DFT results

Compound; Case; Theory; Remark; Segregation energy from a substitutional site in bulk Rh (negative if bound) [eV]
Si at the Σ3 symmetric tilt boundary with (111) boundary plane and [1-10] tilt axis in fcc Rh; substituting for Rh in the grain-boundary plane, one solute per 0.75 nm² of GB area; r²SCAN; this method missed its lab check; -0.05